pyrochlore Pt2Tl2O7 by r2SCAN+rVV10 => energy of formation -0.91 eV per atom
CuRhLa in Pnma, orthorhombic by DFT (r2SCAN) => energy of formation -0.48 eV per atom
Nb2NdO6F in Imma, orthorhombic by r2SCAN+rVV10 => energy of formation -3.27 eV per atom
Li5Nb7S14 in C2/c by DFT (r2SCAN) => energy of formation -1.47 eV per atom
NiCa in R-3m, rhombohedral by DFT (r2SCAN) => energy of formation -0.11 eV per atom
Sr3SbAs2 in P-62m, hexagonal by r2SCAN+rVV10 => energy of formation -1.23 eV per atom
Co3Ti2Zr in P4/mmm, tetragonal by DFT (r2SCAN) => energy of formation -0.35 eV per atom
Ag4Zn3Al2 in P-1 by DFT (r2SCAN) => energy of formation -0.04 eV per atom
Fe3Mg4SrP16O48 in P-1, triclinic by r2SCAN+U => energy of formation -2.54 eV per atom
Bi4TeSe2 in R-3m, rhombohedral by r2SCAN+D4 => energy of formation -0.25 eV per atom
Ca2SnO4 in Pbam by r2SCANh => energy of formation -2.73 eV per atom
Sn16Zn15BSb32 in P-4, tetragonal by DFT (PBEsol) => energy of formation 0.02 eV per atom
FeErB in P4/nmm, tetragonal by r2SCAN+rVV10 => energy of formation -0.35 eV per atom
La9Sb5O5 in P4/n, tetragonal by r2SCAN+rVV10 => energy of formation -2.49 eV per atom
PtEr2S in Cmcm, orthorhombic by DFT (r2SCAN) => energy of formation -1.84 eV per atom
Ni7Zn2Ga3 in Fmmm by DFT (r2SCAN) => energy of formation -0.31 eV per atom
SnNi31Mo16 in Fmm2, orthorhombic by DFT (r2SCAN) => energy of formation -0.01 eV per atom
RbCu4Se3 in P4/mmm by r2SCAN+rVV10 => energy of formation -0.45 eV per atom
Zr5As2Te4 in R-3m, rhombohedral by DFT (r2SCAN) => energy of formation -1.15 eV per atom
Ga6Pt4Zr in P-6m2, hexagonal by DFT (r2SCAN) => energy of formation -0.66 eV per atom
rocksalt lanthanum phosphide by r2SCAN+rVV10 => energy of formation -1.82 eV per atom [measured: formation enthalpy = -72.2 kcal/mol (NaCl type)]
Zr32C16O12Cl in P2/m, monoclinic, without spin polarization by DFT (r2SCAN) => energy of formation -1.69 eV per atom
Ti2VO4 in Fdd2 by r2SCAN+U+rVV10 => energy of formation -2.85 eV per atom
RhCa2 in Fm-3m, cubic by DFT (r2SCAN) => energy of formation -0.23 eV per atom